| compound | case | theory | result |
|---|---|---|---|
| second transition state in the aqueous cleavage of the Si-Cl bond of Si(OSiH3)(OH)2-Cl (a cluster model of SiO2 with leftover Cl) by F⁻ | 3 further explicit waters, etchant at 1 mol/L, associative path; at this point: Si-Cl breaks | B3LYP-D4/C-PCM | distance between the central Si and the leaving Cl 2.604 Å; imaginary-mode frequency ν_i (magnitude) 89 cm-1 |
| gaseous SiCl2(SMe)⁻ | singlet, anion of: dichloro(methanethiolato)silicon | ωB97X-D3(BJ) | Si–Cl distance (center to ligand) 2.204 Å; d(Si–S) 2.207 Å; θ(Cl–Si–Cl) 96 degrees; chlorine–silicon–sulfur angle 98 degrees |
| the gas-phase reaction SiCl3(CH2CH2CH3) + cyclo[OSiH2OSiH2] → SiCl2(CH2CH2CH3)(OSiH2OSiH2Cl) | second reactant: a molecular model of a siloxane ring of two Si; surface modeled: silica | ωB97X-D3(BJ) | interatomic distance of the former Si–Cl bond in the product 3.94 Å; Si–Cl Mayer bond order in the product (broken bond) 0.00; newly formed Si–O bond distance in the product 1.62 Å; Mayer bond order of the product's new silicon–oxygen bond 1.20; newly formed Si–Cl bond distance in the product 2.05 Å; Mayer bond order of the product's new silicon–chlorine bond 1.12 |
| the reactant complex of the gas-phase reaction HfCl4 + SiH(OSiH3)3 → HfHCl3 + SiCl(OSiH3)3 | singlet; second reactant: a molecular model of a hydride; surface modeled: silica | ωB97X-D3(BJ) | r(Si–Cl) for the bond made in the reaction 3.42 Å; MBO(Si–Cl) for the bond formed during the reaction 0.04 |